1. gas-phase dissociation InMe2(SiMe3)⁺ → InMe(SiMe3) + CH3⁺: ωB97M-V//ωB97X-D3(BJ) (remark: not checked against measurements) dissociation energy at 0 K 5.16 eV
2. amorphous InGaZnO4 with 6.9 OH per nm², Si atom (in SiH3; bonded to 3 H, and to O of the surface) of the adsorbed product of the step O-H* + SiH3(NiPr2) → O-SiH3* + HNiPr2, coverage 0.86 per nm²: r²SCAN+rVV10 (remark: one small patch, and a learned potential made the glass; the surface is metastable, as it has a lower form; the product may have lower forms) minimum bond distance r_min(Si–H) 1.48 Å, longest Si-H bond distance 1.50 Å, Si(adsorbate)-O(surface) bond distance 1.62 Å, vertical distance above the highest heavy atom of the adsorbate-free surface 0.2 Å
3. β-Si3N4 (P63/m), nitrogen-on-silicon antisite, ground-state structure at each charge state q: r2SCAN (remark: not checked against measurements) defect relaxation volume in charge state +1 at E_F = E_VBM -10.5 Å3, defect relaxation volume in charge state +1 at E_F = E_CBM -8.2 Å3, dE_f/dε_∥ ((001) biaxial strain, tension positive, charge state +1, E_F = E_VBM) 254 meV/%, minimum ∂E_form/∂ε over orientations, uniaxial tension along [100] with lateral relaxation, charge state +1, Fermi level at E_v 54 meV/%, upper limit over orientations of the formation energy vs. tensile strain slope, uniaxial stress along [100], charge +1, Fermi energy at the valence band edge 91 meV/%
4. a 6-atom Bi cluster on Si(100)-(2×1), with one H on each dimer atom, unreacted with the surface: HSE06+D3(BJ)//r²SCAN+rVV10 (remark: the same calculation in r2SCAN+rVV10 missed its lab check; the flat form isn't level) energy of the heaped or upright form less the flat-lying form -2.24 eV
5. a-InGaZnO (In:Ga:Zn = 5:1:6), O atom (neighbours Zn at 1.88 Å (which has 4 O), Zn at 1.92 Å (4 O), In at 2.11 Å (6 O); 3.79 Å from the defect) at an O vacancy holding one H (charge -1; as H on metal; the missing O was bonded to 2 In and 2 Zn; nearest metals Zn at 1.9 Å, In at 2.1 Å, In at 2.1 Å, Zn at 2.5 Å and In at 3.2 Å): HSE06 ΔSCF on r²SCAN geometries (remark: not checked against measurements; a learned potential made the glass; it may ionize in a larger cell; metals trap two of the electrons, and in HSE06 such forms are almost never as stable as charge +1; without the cell's charged background, about 0.2 eV higher per unit of positive charge) O 1s BE shift vs. mean O BE of the defect-free film -0.43 eV
6. Si_ad on Pd/Si-terminated Pd2Si(0001) (Fe2P prototype), without reconstruction, thermodynamically most stable termination: RPBE + transition-state theory with r²SCAN vibrations (remark: the same calculation in r2SCAN missed its lab check on pure metals' adatoms; the vibrations may not be converged with the k-points; the crystal distorts easily, so it may depend on the cell; may be far off, as the crystal is nearly unstable) log10 of the defect diffusion coefficient in cm²/s at 300 °C -9.9, log10 of the surface mass-transport diffusivity δD (cm³/s) at 100 °C, stoichiometric crystal -31.8, log10 of the surface mass-transport diffusivity δD (cm³/s) at 300 °C, stoichiometric crystal -24.0, log10 of the surface mass-transport diffusivity δD (cm³/s) at 400 °C, stoichiometric crystal -21.9
7. P21/c monoclinic phase of HfO2 with Y dopants at 6.25% of cation sites and charge-neutralizing O vacancies at 1.56% of sites, epitaxially strained to the (001) plane of the polar phase at -2% biaxial strain, in its own lowest-energy orientation, single Hf30Y2O63 SQS: r²SCAN+rVV10 average Bader charge of Y 2.22 e, average Bader charge of Hf 2.71 e, average Bader charge of O -1.36 e
8. polar orthorhombic (Pca21) ZrO2 with Ba on 3.12% of the cation sites and compensating vacancies on 1.56% of the O sites, (001) film at 0% biaxial strain, one quasi-random Zr31BaO63 cell, lowest unconstrained path found for polarization reversal in 32 formula units: HSE06 on r²SCAN+rVV10 geometries (remark: not checked against measurements) switching barrier E_b 37.8 meV per formula unit
9. the reaction Ta(CH3O)4* → Ta(CH3O)3* + CH3O* on Si-terminated TaSi2(10-12): optB88-vdW//rev-vdW-DF2 (remark: this method puts whole depositions too far uphill; the surface itself rearranges) Δ_rE for separately adsorbed species -0.10 eV
10. wurtzite AlN, magnesium on the aluminum site: HSE06 (remark: a further charge may be stable; not checked against measurements) highest stable charge q 0.00 e, lowest thermodynamically stable charge state -1 e
11. the reaction HI* → H* + I* on Mo(110) precovered with 10.7 O per nm², 1.12 nm² cell: r²SCAN+rVV10//rev-vdW-DF2 (remark: the same calculation in rev-vdW-DF2 missed its lab check on clean surfaces' barriers; the layer has a lower arrangement that the search missed; any barrier to entering the layer is left out; the saddle is mainly another motion than the bond's breaking) transition-state level on the energy profile, with the gas-phase reactant as zero -0.62 eV
12. Al-covered hcp Ru(0001), coverage of one Al atom per surface cell, cell cross-section parallel to the surface: 101 Å²: r²SCAN + Boltzmann transport (remark: this method missed its lab check) fraction of drift momentum lost in surface scattering, 1 - p (0 if specular) 0.325, Δρ·d per surface, thick-film limit 2.33 μΩ cm nm, diffuse scattering cross section per defect 29.4 Å², Δ(ρd) at 1 defect/nm², relative to the clean surface 2.10 μΩ cm nm
13. Al2Au (Fm-3m), gold self-interstitial: LAK + defect scattering theory (remark: not checked against measurements; spin-orbit coupling would change it) Δρ_0/c in the dilute limit 3.86 μΩ cm per at.%
14. C2H5 adsorbate on Ni(111): rev-vdW-DF2 shortest C–Ni bond length between adsorbate and surface 2.08 Å, length of the longest C-H bond within the adsorbed species 1.14 Å, length of the C–C bond in the adsorbed state 1.54 Å
15. zincblende GaN with 4.17% Sc cation substitution, relaxed lattice parameters and positions (zero stress), one Ga46Sc2N48 SQS, no configurational averaging: LDA a-axis length 4.471 Å
16. ordered Hf0.5Zr0.5O2 (Pc), aluminum on the hafnium site, polar orthorhombic phase, Hf and Zr in alternate (001) planes, charge +1, spin 1, about C1 symmetry, nucleus: O with 1 Al at 1.94 Å, 1 Zr at 2.41 Å and 1 Hf at 2.57 Å, with the most spin: HSE06 (remark: a lower, rearranged state exists) N_p↑ − N_p↓ in the atom's PAW sphere 0.719 electrons
17. gas-phase reaction AlMe2Cl(CO) → AlMe2Cl + CO: a collision-limit estimate on PBE0-D3(BJ) (remark: not checked against measurements; at the collision or kT/h limit) log10(k∞,max/s⁻¹) at 200 °C 13.0
18. Li atom added to borophosphosilicate glass (3 B : 2 P : 14 Si), Fermi level at the middle of the band gap: PBEsol on r²SCAN geometries (remark: not checked against measurements; the glass is a bond-switching model) thermodynamically stable charge state 1 e
19. Li + Rh system (two neutral atoms in free space), zero of energy at infinitely separated atoms, lowest electronic state obtained: scalar-relativistic r²SCAN (remark: not checked against measurements) two-body interaction energy at 0.35 Å separation 807.8 eV, two-body interaction energy at 0.4 Å separation 566.1 eV, two-body interaction energy at 0.45 Å separation 404.7 eV, two-body interaction energy at 0.5 Å separation 295.4 eV, two-body interaction energy at 0.6 Å separation 166.3 eV, two-body interaction energy at 0.7 Å separation 98.43 eV
20. α-cristobalite SiO2(101) with a single-silanol density of 4.9 nm⁻², band of the Zr-O stretch of O bonded to Hf and Zr (mixed with the skeletal bend at Hf bonded to five O; skeletal bend at Zr bonded to three Cl and two O; one mode per cell) at the reacting site after the step Hf-O-H* + ZrCl4 → Hf-O-ZrCl3* + HCl (earlier: HfCl4 binds at O-H and loses Cl as HCl, then H2O replaces the grafted group's Cl with OH, releasing HCl (three times)), slab model with a cell area of 1.6 nm²: rev-vdW-DF2 (remark: such values missed their lab check in r2SCAN+rVV10; the product may have lower forms; less sure, as it couples to atoms that were held) harmonic vibrational frequency 606 cm⁻¹
21. beta-MoSi2, interstitial zinc: HSE06 (remark: an unsure finite-size correction; a lower state may be missing; a charge may not be stable; this method missed its lab check) transition level (+2/0) above E_v 0.41 eV, transition level (+2/0) below E_c 0.12 eV
22. homogeneous gas-phase silylation step SiF4 + SiH4 → SiH3SiF3 + HF: ωB97X-D3(BJ) Si-Si distance (new bond in the first product) 2.32 Å, Si-Si Mayer bond order (new bond in the first product) 0.94, q_Hirshfeld(Si) at the reaction site in the first product 0.49 e, interatomic distance R(H-F) of the newly created bond in the second product 0.93 Å, Mayer bond order (MBO) of the newly formed H–F bond in the second product 0.97
23. V_O–2H complex near the interface of a-Al2O3 on a-InGaZn4O7, at a depth of 0.7 Å in amorphous Al2O3 from interface 1: HSE06 (remark: one site in one model) M_tot (spin) for charge state 0 0.00 μ_B
24. removal of NH2 from gaseous W(NH2)2 to leave W(NH2): PBE0-D3(BJ)//ωB97X-D3(BJ) (remark: not checked against measurements; a ground state's spin is unsure) D_0 4.13 eV
25. monoclinic HfO2(-111) hydroxylated to 2.3 bridged and 2.3 terminal OH groups/nm², N atom (bonded to 2 C and Si; accepting an H bond from O) of intact adsorbed SiH3(NiPr2), θ = 0.76 nm⁻²: PBEsol ΔSCF on r²SCAN+rVV10 geometries (remark: its lab check passed, but had no case like this) N 1s XPS peak position on a binding-energy scale zeroed at the adsorbate-free surface's vacuum level and calibrated with one measured line 403.14 eV
26. surface reaction CNC(CH3)(O)NC_ads → CH3C(O)NC_ads + CN_ads over Rh(111): rev-vdW-DF2 (remark: this method missed its lab check) energy barrier for the surface reaction from the adsorbed initial state 0.05 eV
27. aqueous conversion of [AlF3(OH)(H2O)]⁻ (trigonal bipyramidal, singlet) to [AlF3(OH)]⁻ (tetrahedral, singlet), water gained or lost referenced to the liquid: ωB97M-V/SMD//B3LYP-D4 with 12 explicit outer waters and a learned potential's vibrations (remark: not checked against measurements; unsure by about 10 kJ/mol) ΔG°(25 °C) 10.0 kJ/mol
28. clean Ir(111) surface, C atom (bonded to 3 F and C; C-F 1.34 to 1.35 Å, C-C 1.52 Å) of intact adsorbed hexafluoroacetylacetone (enol), θ = 0.98 nm⁻²: RPBE ΔSCF on r²SCAN+rVV10 geometries (remark: not checked against measurements) core-level C 1s binding-energy shift (relative to C bonded to 3 F and C in gaseous Hhfac, 1.34, 1.34, 1.34 and 1.52 Å from its heavy neighbours, after adding the adsorbate-free surface's work function) -2.12 eV
29. zinc-blende GaP (F-43m), silicon on the phosphorus site, defect charge -1, concentration 1e20 cm⁻³, carrier-phonon scattering not included: HSE06 (partly with r²SCAN force constants) + T-matrix and Boltzmann transport (remark: the same calculation in r2SCAN missed its lab check on dopants that give free carriers; the defect's scattering is probably a little low) lattice thermal conductivity at 300 K with defect scattering from force-constant changes only 96.8 W/m-K
30. gas-phase electron-impact dissociative ionization CF3NF2 + e⁻ → NF2⁺ + CF3 + 2e⁻, parent molecule: pentafluoromethylamine: CCSD(T)//ωB97X-D3(BJ) thermodynamic threshold energy at 0 K 14.31 eV
31. the reaction SiFI* → SiF* + I* on Ru/Si-terminated CsCl-type RuSi(110): rev-vdW-DF2 breaking Si-I bond distance at the TS 2.65 Å, absolute value of the transition-state imaginary frequency, frozen slab 25 cm⁻¹, net charge on the adsorbate at the saddle point (Bader partitioning) 0.15 e, ZPE correction to the forward barrier -0.01 eV
32. SiFI2* ⟶ SiI2* + F* at the Si-terminated (011) facet of PtSi (lattice constants b < a < c): rev-vdW-DF2 breaking F-Si bond distance at the TS 1.80 Å, absolute value of the transition-state imaginary frequency, frozen slab 27 cm⁻¹, net charge on the adsorbate at the saddle point (Bader partitioning) -0.16 e, ZPE correction to the forward barrier -0.03 eV